DFT results

Calculations on H$_2$* + Cl* → HCl* + H* at the (110) facet of RhAl terminated by both Al and Rh, with 6.9 Cl per nm² already preadsorbed (surface cell area 1.01 nm²) with harmonic transition-state theory on rev-vdW-DF2 (remark: this method missed its lab check on clean surfaces' barriers; an adsorbed state may be short-lived) yield a log10 of the reverse rate constant in s⁻¹ at 300 °C, per site at unit coverages of 9.6.

With RPBE//rev-vdW-DF2, we obtain for the bond scission of adsorbed Al(C$_2$H$_5$)$_2$F that gives Al(C$_2$H$_5$)F* and C$_2$H$_5$* on the Al-terminated (10-11) surface of Ni$_2$Al$_3$ (remark: this method puts whole depositions too far uphill) a surface reaction energy ΔE, each adsorbate in its own cell of -0.34 eV.

Calculations on the gas-phase silylation reaction Sc(N(CH$_3$)$_2$)3 + SiH$_4$ → Sc(N(CH$_3$)$_2$)2(SiH$_3$) + HN(CH$_3$)$_2$ with PBE0-D3(BJ)//ωB97X-D3(BJ) (remark: not checked against measurements) yield a molar reaction enthalpy Δ$_r$H at T = 298 K of 79.7 kJ mol⁻¹.

Calculations on Cu on Si's site in Si2N2O (space group Cmc21) (net spin 3 μB at charge 0 and 2 μB at charge -1) with HSE06 + one-dimensional multiphonon theory (remark: the carrier moves to other atoms on the way, and a lower barrier may exist; near or past the s-wave limit, so it only shows fast capture; depends on where the coupling is taken; such values missed their lab check badly, and real capture can be far faster) yield a hole-capture cross section of the -1 charge state at room temperature, direct multiphonon process of 2.6e-13 cm², a hole-capture cross section of the -1 charge state at 150 K, direct multiphonon process of 4.7e-13 cm², a hole-capture cross section of the -1 charge state at 450 K, direct multiphonon process of 2e-13 cm², a direct multiphonon rate coefficient for hole capture at room temperature into the defect with initial charge q = -1 of 2e-06 cm³/s and an activation energy of the hole capture cross section near 300 K for charge state -1 of -0.02 eV.

With r2SCAN+rVV10 on rev-vdW-DF2 geometries, we obtain for an ordered monolayer of the carboxylic acid C12H25NO2 (R-COOH → RCOO* + H*, R = 11-aminoundecyl, H* on a surface anion) on bare monoclinic ZrO2(-111) (4.51 molecules per nm², 2 per cell) (remark: this kind of calculation missed its lab check; such changes were mostly too negative) a ΔWF upon coating (vacuum-level offset, band bending not included) of -1.93 eV.

With TASK, we obtain for C_i near the SiO$_2$/4H-SiC(1-100) interface (a-SiO$_2$, 1.1 Å from interface 1, bonding 1 C + 1 O (charge +2) / 1 O (charge -2)) (remark: one site in one model; shallow levels aren't counted; includes a wider rearrangement of the stack; its rebonding leaves an atom further out short of a bond) a stable charge state at the VBM of 4H-SiC of 1 e and a lowest-formation-energy charge state at the 4H-SiC conduction band minimum of -1 e.

With r2SCAN on HSE06 geometries, we obtain for vanadium substituting for hafnium in zircon-type HfSiO$_4$ (charge 0, spin 1/2, about D2d symmetry, nucleus: Si with 4 O at 1.63 Å, 3.55 Å from the atom with the most spin, mean of 4 alike) a Voronoi spin population of the atom of 0.001 electrons.

Calculations on a complex of silicon substituting for gallium and the nitrogen self-interstitial in GaN (charge-state-specific ground-state geometry) with DD-r2SCAN (remark: not checked against measurements) yield a relaxation volume in charge state +1 with the Fermi level at the valence band maximum of 7.2 Å^3, a V$_{rel}$ (q = +1, E$_F$ = CBM) of 13.2 Å^3, a strain derivative of the defect formation energy, dE_f/dε, for biaxial tension in the (001) plane, q = +1, E$_F$ at the VBM of -122 meV/%, a minimum ∂E$_{form}$/∂ε over orientations, uniaxial tension along [100] with lateral relaxation, charge state +1, Fermi level at E$_v$ of -67 meV/% and a formation energy change per unit tensile strain under [100] uniaxial stress, highest value over orientations, q = +1, E$_F$ at the valence band maximum of 12 meV/%.

With r²SCAN, we obtain for an O atom (bonded to 3 In and 1 Ga; to 3 In without the defect; 3.63 Å from the defect) at two interstitial H from a split H2 (charge 0; as one H on metal and a hydroxyl; the metals nearest to either H are In at 1.8 Å, Ga at 2.6 Å, In at 2.7 Å, In at 2.7 Å and In at 2.8 Å) in amorphous In-Ga oxide (In:Ga = 2:1) (remark: such values missed their lab check; a learned potential made the glass) a ¹⁷O NMR quadrupolar coupling parameter C_Q of 3.17 MHz and a η (EFG) of 0.47.

Calculations on the reaction Ge(HCOO)2* + HCOOH(g) → Ge(HCOO)3* + H* (on O) at a top Ge atom (originally bonded to 5 O) on bare rutile GeO2(110) (1.43 nm² cell) with rev-vdW-DF2//r2SCAN+rVV10 (remark: not checked against measurements; a state may be metastable; sensitive to the slab's thickness) yield a reaction energy of the ligand uptake step of -0.81 eV.

With DD-r2SCAN, we obtain for bismuth substituting for gallium in GaAs (spin magnetic moments of 0 and 1 μB in charge states +2 and +1, respectively) a configuration coordinate displacement ΔQ for the +2/+1 transition of 1.50 amu^½ Å and a largest shift in atomic position between the relaxed +2 and +1 charge states of 0.06 angstrom.

With LAK with a full core hole on r2SCAN geometries, we obtain for an O atom (neighbours Ga at 1.89 Å (which has 4 O), Ga at 1.91 Å (4 O), Ga at 1.96 Å (5 O); 2.47 Å from the defect) at an O vacancy (charge +2; the missing O was bonded to 3 Ga; nearest metals Ga at 2.2 Å, Ga at 2.2 Å, Ga at 2.8 Å, Ga at 3.3 Å and Zn at 3.4 Å) in a-GaZnO (Ga:Zn = 2:1) (1 eV broadening applied, energy calibrant: measured ZnO peak) (remark: not checked against measurements; a learned potential made the glass; includes a lasting rearrangement of the glass) an O K-edge XANES peak height (absolute cross section, peak 1 of 3) of 0.89 Mb, a σ$_{peak}$ (O K-edge, 2nd of 3 peaks) of 0.91 Mb and a σ$_{abs}$ at the 3rd of 3 O K-edge peaks of 0.66 Mb.

Calculations on a C atom (in C5H5Ni; bonded to H, 2 C and Ni; one of 5 alike) of the adsorbed product of the step O-H* + NiCp2 → O-Ni(C5H5)* + CpH on α-cristobalite SiO2(101) with 4.9 single silanols per nm² (coverage 0.61 per nm²) with r2SCAN ΔSCF on r2SCAN+rVV10 geometries (remark: not checked against measurements; the product may have lower forms) yield a C 1s binding energy shift relative to C bonded to 4 H in gas-phase CH$_4$ of -0.23 eV, an initial-state contribution to the C 1s core-level shift relative to C bonded to 4 H in gas-phase CH$_4$ of 1.89 eV and a C 1s BE shift due to final-state effects, referenced to C with 4 bonded H neighbors in CH$_4$ vapor of -2.12 eV.

Calculations on cubic SrTiO3 (Pm-3m) with Mo on 3.7% of the Ti sites (6.2×10²⁰ cm⁻³) (periodic array of neutral dopants, at the undoped r2SCAN lattice, site symmetry 4/mmm, no spin-orbit coupling) with r²SCAN (remark: not checked against measurements; another form is close in energy, and other methods may prefer it; its carriers are neither clearly free nor bound) yield a computed band centre of the majority-spin Mo d impurity band in the band gap above the VBM of 2.06 eV, a computed onset of the majority-spin Mo d-derived gap states above the VBM of 1.83 eV, a computed upper band edge of the in-gap Mo d level (majority spin) above the VB edge of 2.45 eV, a filling of the majority-spin Mo d level in the gap of 71 % and a Mo character of the majority spin in-gap Mo d level of 51 %.

With ωB97M-V/C-PCM//B3LYP-D4, we obtain for the aqueous cleavage of the Si-O bond of Si(CH3)2-O in the ring Si(CH3)2O(SiH2O) (a cluster model of a low-k organosilicate) by water (helped by H3PO4) (3 further explicit waters, etchant at 1 mol/L, associative path) (remark: this method missed its lab check) a ΔG$_{RC}$ relative to isolated reactants (T = 25 °C) of 31.3 kJ mol⁻¹, a relative Gibbs energy of the intermediate adduct (25 °C, separated reactants taken as zero) of 43.6 kJ mol⁻¹ and a G(TS2) − ΣG(isolated reactants) for Si–O bond breaking with 2 H transfers at 25 °C of 56.2 kJ mol⁻¹.

Calculations on the product complex for the gas-phase silylation reaction MoOF$_4$ + SiH$_2$Cl$_2$ → MoO(SiHCl$_2$)F$_3$ + HF (spin multiplicity 1) with ωB97X-D3(BJ) yield a Mo–F distance (bond broken in the reaction) of 2.49 angstrom, a Mayer bond order of the Mo–F bond broken in the reaction of 0.22, a H–Si distance (bond broken in the reaction) of 2.87 angstrom, a Mayer bond order of the H–Si bond broken in the reaction of 0.00, a distance between the Mo and Si atoms that become bonded in the reaction of 2.57 angstrom and a Mo-Si MBO (bond formed on reaction) of 0.88.

With RPBE, we obtain for interfacial diffusion of Pd at the Rh(111)/α-quartz SiO$_2$(0001) coincidence interface with O termination (near-coincidence 13:4 cell, rotated through 13.9°, SiO$_2$ layer under -1.5% and -1.5% in-plane strain) (remark: the same calculation in r2SCAN missed its lab check; an idealized interface) an activation energy for migration of the Pd–vacancy pair on Rh sites along [-101] of 2.01 eV, an activation energy for migration of the Pd–vacancy pair on Rh sites along [1-21] of 2.01 eV, a migration activation energy E$_m$ of interstitial(cy) Pd parallel to [-101] of 1.49 eV and a migration activation energy E$_m$ of interstitial(cy) Pd parallel to [1-21] of 1.49 eV.

Calculations on bare Ag(111) following oxygen adsorption, 3.5 × 10¹⁴ cm⁻² O added (0.86 nm² surface cell) with r2SCAN+rVV10 yield a mean Bader charge on adsorbed O coordinated to 3 Ag at the fcc site of -0.91 e and an average bond distance r(O–Ag) at the fcc adsorption site (added O coordinated by 3 Ag) of 2.103 angstrom.

Calculations on CH$_3$CH$_2$I* → CH$_2$CH$_2$I* + H* on Cp-precovered Ru(0001) (1.9 Cp/nm²) (surface cell area 1.59 nm²) with optB88-vdW//rev-vdW-DF2 (remark: the same calculation in rev-vdW-DF2 missed its lab check on clean surfaces' barriers; the saddle is mainly another motion than the bond's breaking; a reactant or product has no intact minimum; further bonds break past the saddle) yield an activation barrier relative to the adsorbed reactant of 0.15 eV.

Calculations on AlCl3(ad) → AlCl2(ad) + Cl(ad) on Al/Ni-terminated NiAl(110) precovered with PF3 at 3.2 × 10¹⁴ cm⁻² (in-plane cell area 0.94 nm²) with optB88-vdW//rev-vdW-DF2 (remark: the same calculation in rev-vdW-DF2 missed its lab check on clean surfaces' barriers) yield an activation barrier relative to the adsorbed reactant of 0.31 eV, a transition-state energy referenced to the vapour-phase reactant of -1.10 eV and a ΔE$_{TS}$ relative to the clean surface (gas-phase reference for both) of 0.23 eV.

Calculations on SiFI3 adsorbate on the Si-terminated (021) surface of ZrSi2 (axis setting c < a < b) with rev-vdW-DF2 (remark: some starts fell apart, so it may be short-lived) yield a smallest bond length between I of the adsorbate and Si of the surface of 2.98 angstrom, a smallest bond length between I of the adsorbate and Zr of the surface of 3.04 angstrom, a d_F–Si of the adsorbed species of 1.61 angstrom and a d$_{max}$(Si-I) within the adsorbate of 2.65 angstrom.

Calculations on a Ga atom (bonded to 5 O; 3.99 Å from the defect) at an O vacancy holding one H (charge +1; as H on metal; the missing O was bonded to 1 In and 3 Zn; nearest metals Zn at 1.9 Å, Zn at 2.3 Å, Zn at 2.5 Å, In at 2.8 Å and Zn at 3.8 Å) in amorphous In-Ga-Zn oxide (In:Ga:Zn = 2:1:2) with r²SCAN (remark: not checked against measurements; a learned potential made the glass; without the cell's charged background, about 0.2 eV higher per unit of positive charge; with the core hole its sign may differ) yield an initial-state gallium 1s core-electron binding energy minus its mean value in the film without defects of -0.21 eV and a Ga 1s BE shift (initial state only, same atom, defective minus pristine) of -0.23 eV.

With LDA, we obtain for tin-doped HfO$_2$ in the polar Pca2_1 phase, Sn on 6.25% of cation sites (film orientation (001), biaxial strain 0%, one Hf$_{30}$Sn$_2$O$_{64}$ SQS, switching path: uniform, via Pbcm, oxygen through the cation planes) (remark: the same calculation in r2SCAN+rVV10 missed its lab check; real films switch at far lower fields) an intrinsic coercive field from max. dE/dP along the path, forward switching of 17.8 MV/cm and an intrinsic E$_c$ from the steepest slope of the path (backward) of 17.8 MV/cm.

Calculations on a Zn atom (bonded to 4 O; 3.73 Å from the defect) at an O vacancy holding one H (charge -1; as H on metal; the missing O was bonded to 3 In; nearest metals In at 1.8 Å, In at 2.0 Å, In at 3.0 Å, In at 3.5 Å and Zn at 3.5 Å) in a-InZnO (In:Zn = 2:1) with r²SCAN (remark: such values missed their lab check; a learned potential made the glass; it may ionize in a larger cell; metals trap two of the electrons, and in HSE06 such forms are almost never as stable as charge +1; includes a lasting rearrangement of the glass; the sign means little, as η is near 1) yield a zinc-67 quadrupolar coupling C_Q of -15.3 MHz and a η (EFG) of 0.92.